formula, symmetry, system, functional, remark, result
SiSSe, P21/c, -, SevenNet-l3i5+D3(BJ) (machine-learned potential), -, volume 24.3 A^3/atom
CaY2Se4, No. 74, "(110) surface plane, 11.6 Å film", MS1, doubtful: it includes the strain energy of another functional's geometry, surface energy 0.37 J m⁻²
PdAuSnSb, No. 156, "(11-20) surface plane, 6.3 Å film", N12, -, work function Φ 4.08 eV
CrAg8, No. 139, -, mBEEF, doubtful, spin polarisation of the electronic states near the Fermi level -12.18 %
Sr4Hf3ZrO12, No. 2, "P_{O} defect (site 6 of 6), 1 in 24", r2SCAN, -, total spin magnetic moment of the cell 1 μB; largest single-site spin moment (m_max) 0.477 μB
VH4O2ICl, Cm, -, PBEsol, not the ground state, Cl–neighbour distance averaged over the 2 closest atoms 2.460 Å; I–neighbour distance averaged over the 2 closest atoms 2.378 Å
CsTiTeSe, No. 9, -, LDA, -, calculated electronic band gap 0.15 eV
Ca6Pt2Au, No. 162, -, LDA, -, calculated electronic band gap 0.00 eV